Calculated properties

According to HSE06, interstitial gold (Au<sub>i</sub>) in o-hafnium dioxide in No. 29 (with the pure elements as reservoirs) (remark: a lower state may be missing; not checked against measurements) has a formation energy (E<sub>F</sub> = E<sub>g</sub>/2) of 7.66 eV, a most stable charge state with the Fermi level at midgap of 1 e, a formation energy in the +4 charge state with the Fermi level at the valence band maximum of 1.11 eV, a formation energy in the +3 charge state with the Fermi level at the valence band maximum of 1.27 eV, a formation energy in the +1 charge state with the Fermi level at the valence band maximum of 4.62 eV and a formation energy in the -1 charge state with the Fermi level at the valence band maximum of 11.62 eV.

According to rev-vdW-DF2 with HSE06 band edges, aluminum on the tantalum site (Al<sub>Ta</sub>) in LiNbO3-type lithium metatantalate (with the pure elements as reservoirs) (remark: not checked against measurements) has a formation energy (E<sub>F</sub> = E<sub>g</sub>/2) of 2.49 eV and a most stable charge state with the Fermi level at midgap of -2 e.

At the r²SCAN with HSE06 band edges level, gadolinium on the silicon site (Gd<sub>Si</sub>) in sinoite (disilicon dinitride oxide) (with the pure elements as reservoirs) (remark: not converged with the cell's size; the guest's 4f shell is frozen; not checked against measurements) shows a formation energy (E<sub>F</sub> = E<sub>g</sub>/2) of 1.74 eV and a most stable charge state with the Fermi level at midgap of -1 e.

At the HSE06 level, phosphorus on the nitrogen site (P<sub>N</sub>) in ordered Ga<sub>0.125</sub>Al<sub>0.875</sub>N in No. 8 (an ordered alloy, on the 2a site with 3 Al + 1 Ga neighbours at a mean 1.91 Å, with the pure elements as reservoirs) (remark: not checked against measurements) shows a formation energy (E<sub>F</sub> = E<sub>g</sub>/2) of 3.96 eV, a most stable charge state with the Fermi level at midgap of 0.00 e, a formation energy in the +1 charge state with the Fermi level at the valence band maximum of 3.09 eV and a formation energy in the 0 charge state with the Fermi level at the valence band maximum of 3.96 eV.

At the HSE06 level, P on N's site in wurtzite InN in P63mc (with the pure elements as reservoirs) (remark: an unsure finite-size correction; not checked against measurements) shows a formation energy (E<sub>F</sub> = E<sub>g</sub>/2) of 0.30 eV, a most stable charge state with the Fermi level at midgap of 0.00 e and a formation energy in the 0 charge state with the Fermi level at the valence band maximum of 0.30 eV.

At the rev-vdW-DF2 with HSE06 band edges level, cadmium on the aluminum site (Cd<sub>Al</sub>) in ordered In<sub>0.125</sub>Al<sub>0.875</sub>N in No. 8 (an ordered alloy, on the 2a site with 4 N neighbours at a mean 1.91 Å, with the pure elements as reservoirs) (remark: not converged with the cell's size; not checked against measurements) shows a formation energy (E<sub>F</sub> = E<sub>g</sub>/2) of 4.68 eV and a most stable charge state with the Fermi level at midgap of -1 e.

At the rev-vdW-DF2 with HSE06 band edges level, arsenic on the barium site (As<sub>Ba</sub>) in rhombohedral barium titanium oxide (with the pure elements as reservoirs) (remark: not checked against measurements) shows a formation energy (E<sub>F</sub> = E<sub>g</sub>/2) of 4.85 eV and a most stable charge state with the Fermi level at midgap of 1 e.

According to HSE06, arsenic on the tungsten site (As<sub>W</sub>) in 2H-tungsten(IV) selenide (with the pure elements as reservoirs) (remark: a hybrid suits this metal reservoir poorly; not checked against measurements) has a formation energy (E<sub>F</sub> = E<sub>g</sub>/2) of 4.45 eV, a most stable charge state with the Fermi level at midgap of -1 e, a formation energy in the 0 charge state with the Fermi level at the valence band maximum of 4.65 eV and a formation energy in the -1 charge state with the Fermi level at the valence band maximum of 5.21 eV.

At the rev-vdW-DF2 with HSE06 band edges level, Bi on As's site in CuAu-ordered GaAlAs2 in P-4m2 (an ordered alloy, with the pure elements as reservoirs) (remark: not checked against measurements) shows a formation energy (E<sub>F</sub> = E<sub>g</sub>/2) of 1.52 eV and a most stable charge state with the Fermi level at midgap of 0.00 e.

According to rev-vdW-DF2 with HSE06 band edges, Pt on Ga's site in zinc-blende GaAs in F-43m (with the pure elements as reservoirs) (remark: not checked against measurements) has a formation energy (E<sub>F</sub> = E<sub>g</sub>/2) of 1.68 eV and a most stable charge state with the Fermi level at midgap of 0.00 e.

According to HSE06, silicon on the lanthanum site (Si<sub>La</sub>) in bixbyite lanthanum(III) oxide (on the 24d site with 6 O neighbours at a mean 2.45 Å, with the pure elements as reservoirs) (remark: a hybrid suits this metal reservoir poorly; not checked against measurements) has a formation energy (E<sub>F</sub> = E<sub>g</sub>/2) of 2.53 eV, a most stable charge state with the Fermi level at midgap of 1 e and a formation energy in the +1 charge state with the Fermi level at the valence band maximum of 0.06 eV.

At the r²SCAN with HSE06 band edges level, boron on the nitrogen site (B<sub>N</sub>) in tritantalum pentanitride (Ta<sub>3</sub>N<sub>5</sub>) in No. 63 (on the 4c site with 4 Ta neighbours at a mean 2.14 Å, with the pure elements as reservoirs) (remark: a lower state may be missing; an unsure finite-size correction; not checked against measurements) shows a formation energy (E<sub>F</sub> = E<sub>g</sub>/2) of 0.15 eV and a most stable charge state with the Fermi level at midgap of 6 e.

According to r²SCAN+rVV10 with HSE06 band edges, hafnium on the indium site (Hf<sub>In</sub>) in zinc-blende indium monoarsenide (with the pure elements as reservoirs) (remark: not checked against measurements) has a formation energy (E<sub>F</sub> = E<sub>g</sub>/2) of -0.46 eV and a most stable charge state with the Fermi level at midgap of 1 e.

According to r²SCAN+rVV10 with HSE06 band edges, arsenic on the selenium site (As<sub>Se</sub>) in wurtzite cadmium(II) selenide in No. 186 (with the pure elements as reservoirs) (remark: not checked against measurements) has a formation energy (E<sub>F</sub> = E<sub>g</sub>/2) of 2.19 eV and a most stable charge state with the Fermi level at midgap of -1 e.

According to HSE06, interstitial cobalt (Co<sub>i</sub>) in rutile titanium(IV) oxide (with the pure elements as reservoirs) (remark: a lower state may be missing; a hybrid suits this metal reservoir poorly; not checked against measurements) has a formation energy (E<sub>F</sub> = E<sub>g</sub>/2) of -1.91 eV, a most stable charge state with the Fermi level at midgap of 3 e, a formation energy in the +4 charge state with the Fermi level at the valence band maximum of -7.71 eV, a formation energy in the +3 charge state with the Fermi level at the valence band maximum of -7.03 eV, a formation energy in the +2 charge state with the Fermi level at the valence band maximum of -4.93 eV and a formation energy in the +1 charge state with the Fermi level at the valence band maximum of -1.83 eV.

According to rev-vdW-DF2 with HSE06 band edges, fluorine on the sulfur site (F<sub>S</sub>) in CdI2-type hafnium(IV) sulfide (with the pure elements as reservoirs) (remark: not checked against measurements) has a formation energy (E<sub>F</sub> = E<sub>g</sub>/2) of -2.44 eV and a most stable charge state with the Fermi level at midgap of 1 e.

At the r²SCAN with HSE06 band edges level, vanadium on the silicon site in 4H-carborundum (on the 2a site with 4 C neighbours at a mean 1.88 Å, with the pure elements as reservoirs) (remark: not checked against measurements) shows a formation energy (E<sub>F</sub> = E<sub>g</sub>/2) of 2.04 eV and a most stable charge state with the Fermi level at midgap of 0.00 e.

At the r²SCAN with HSE06 band edges level, interstitial B in zinc-blende AlAs in F-43m (with the pure elements as reservoirs) (remark: a lower state may be missing; not checked against measurements) shows a formation energy (E<sub>F</sub> = E<sub>g</sub>/2) of 4.32 eV and a most stable charge state with the Fermi level at midgap of 1 e.

According to rev-vdW-DF2 with HSE06 band edges, chromium on the zirconium site (Cr<sub>Zr</sub>) in ordered Hf<sub>0.5</sub>Zr<sub>0.5</sub>O<sub>2</sub> in No. 2 (an ordered alloy, with the pure elements as reservoirs) (remark: not checked against measurements) has a formation energy (E<sub>F</sub> = E<sub>g</sub>/2) of 5.58 eV and a most stable charge state with the Fermi level at midgap of -1 e.

At the r²SCAN with HSE06 band edges level, gadolinium on the zirconium site (Gd<sub>Zr</sub>) in orthorhombic lead zirconium oxide (with the pure elements as reservoirs) (remark: the guest's 4f shell is frozen; not checked against measurements) shows a formation energy (E<sub>F</sub> = E<sub>g</sub>/2) of 1.35 eV and a most stable charge state with the Fermi level at midgap of -1 e.

According to r²SCAN with HSE06 band edges, interstitial Mg in ZrO2 in Pca21 (with the pure elements as reservoirs) (remark: a lower state may be missing; not checked against measurements) has a formation energy (E<sub>F</sub> = E<sub>g</sub>/2) of 0.10 eV and a most stable charge state with the Fermi level at midgap of 2 e.

At the HSE06 level, hafnium on the molybdenum site (Hf<sub>Mo</sub>) in molybdenite (molybdenum(IV) sulfide) in No. 194 (with the pure elements as reservoirs) (remark: a hybrid suits this metal reservoir poorly; not checked against measurements) shows a formation energy (E<sub>F</sub> = E<sub>g</sub>/2) of -1.05 eV, a most stable charge state with the Fermi level at midgap of -1 e, a formation energy in the 0 charge state with the Fermi level at the valence band maximum of -0.55 eV, a formation energy in the -1 charge state with the Fermi level at the valence band maximum of -0.33 eV and a formation energy in the -2 charge state with the Fermi level at the valence band maximum of 0.40 eV.

At the r²SCAN+rVV10 with HSE06 band edges level, Ta on Bi's site in BiSbTe3 in P2/m (an ordered alloy, with the pure elements as reservoirs) (remark: an unsure finite-size correction; not checked against measurements) shows a formation energy (E<sub>F</sub> = E<sub>g</sub>/2) of 0.47 eV and a most stable charge state with the Fermi level at midgap of 2 e.

At the r²SCAN with HSE06 band edges level, interstitial phosphorus (P<sub>i</sub>) in rutile tin(IV) oxide (with the pure elements as reservoirs) (remark: a lower state may be missing; an unsure finite-size correction; not checked against measurements) shows a formation energy (E<sub>F</sub> = E<sub>g</sub>/2) of -2.23 eV and a most stable charge state with the Fermi level at midgap of 5 e.

At the rev-vdW-DF2 with HSE06 band edges level, Hf on Ga's site in zinc-blende GaSb in F-43m (with the pure elements as reservoirs) (remark: an unsure finite-size correction; not checked against measurements) shows a formation energy (E<sub>F</sub> = E<sub>g</sub>/2) of 1.48 eV and a most stable charge state with the Fermi level at midgap of 0.00 e.

According to rev-vdW-DF2 with HSE06 band edges, interstitial zinc (Zn<sub>i</sub>) in cubic boron monoarsenide (with the pure elements as reservoirs) (remark: a lower state may be missing; not checked against measurements) has a formation energy (E<sub>F</sub> = E<sub>g</sub>/2) of 5.72 eV and a most stable charge state with the Fermi level at midgap of 2 e.

At the rev-vdW-DF2 with HSE06 band edges level, fluorine on the tellurium site (F<sub>Te</sub>) in rhombohedral dibismuth tritelluride in No. 166 (on the 3a site with 6 Bi neighbours at a mean 3.27 Å, with the pure elements as reservoirs) (remark: not checked against measurements) shows a formation energy (E<sub>F</sub> = E<sub>g</sub>/2) of -1.96 eV and a most stable charge state with the Fermi level at midgap of 1 e.

According to HSE06, titanium on the indium site (Ti<sub>In</sub>) in IGZO (ZnInGaO<sub>4</sub>) in No. 160 (with the pure elements as reservoirs) (remark: a hybrid suits this metal reservoir poorly; not checked against measurements) has a formation energy (E<sub>F</sub> = E<sub>g</sub>/2) of -4.88 eV, a most stable charge state with the Fermi level at midgap of 1 e and a formation energy in the +1 charge state with the Fermi level at the valence band maximum of -6.40 eV.

At the r²SCAN+rVV10 with HSE06 band edges level, iridium on the boron site (Ir<sub>B</sub>) in h-boron nitride in No. 194 (with the pure elements as reservoirs) (remark: not converged with the cell's size; not checked against measurements) shows a formation energy (E<sub>F</sub> = E<sub>g</sub>/2) of 8.46 eV and a most stable charge state with the Fermi level at midgap of 0.00 e.

According to r²SCAN with HSE06 band edges, hafnium on the tin site (Hf<sub>Sn</sub>) in ordered inverse spinel dizinc stannate in No. 91 (with the pure elements as reservoirs) (remark: not checked against measurements) has a formation energy (E<sub>F</sub> = E<sub>g</sub>/2) of -5.20 eV and a most stable charge state with the Fermi level at midgap of 0.00 e.

According to rev-vdW-DF2 with HSE06 band edges, tungsten on the germanium site (W<sub>Ge</sub>) in α-germanium(II) telluride (with the pure elements as reservoirs) (remark: not checked against measurements) has a formation energy (E<sub>F</sub> = E<sub>g</sub>/2) of 2.81 eV and a most stable charge state with the Fermi level at midgap of 1 e.

At the HSE06 level, iodine on the germanium site (I<sub>Ge</sub>) in ordered Ge<sub>0.25</sub>Si<sub>0.75</sub> in No. 115 (an ordered alloy, with the pure elements as reservoirs) (remark: not checked against measurements) shows a formation energy (E<sub>F</sub> = E<sub>g</sub>/2) of 3.73 eV, a most stable charge state with the Fermi level at midgap of 1 e, a formation energy in the +2 charge state with the Fermi level at the valence band maximum of 2.98 eV, a formation energy in the +1 charge state with the Fermi level at the valence band maximum of 3.27 eV and a formation energy in the 0 charge state with the Fermi level at the valence band maximum of 4.09 eV.